Computed values

formula, space group, system, experiment, method, transition level above valence band (+1/0) [eV], transition level below conduction band (+1/0) [eV], transition level above valence band (0/-1) [eV], transition level below conduction band (0/-1) [eV]
diamond cubic Si, Fd-3m, interstitial C, "Si (Fd-3m): defect level above the valence band 0.27 eV (for C, interstitial C, donor (+/0)), defect level below the conduction band 0.9 eV (for C, donor (+/0), interstitial), defect level above the valence band 1 eV (for C, acceptor (0/-), interstitial), defect level below the conduction band 0.1 eV (for C, interstitial, acceptor, (0/-))", HSE06, 0.35, 0.80, 0.96, 0.19